| formula | symmetry | lab value | functional | calculated minimum direct band gap [eV] |
|---|---|---|---|---|
| rutile TiO2 | P42/mnm | smallest direct gap = 3.2 eV (rutile) | GW (G0W0 from PBE) | 3.133 |